Calculated properties

r2SCAN+rVV10 predicts that one HF molecule on free-standing monolayer h-BN with a 13-atom hole (the three rings about one B) whose 9 rim atoms each carry one H (remark: r2SCAN+rVV10 missed its lab check on the few such cases measured) has an E$_{ads}$ (physisorption, negative = bound) of -0.320 eV and an energy barrier E$_b$ for crossing the membrane from the physisorption well of 0.139 eV.
rev-vdW-DF2 predicts that an adatom of silicon on the NiAl(100) surface terminated by aluminum atoms (1.5 Si/nm², most stable site) (remark: this method missed its lab check on pure metals; the clean slab may be magnetic) has an E$_{ads}$ of Si vs. bulk Si, negative if exothermic of -0.80 eV.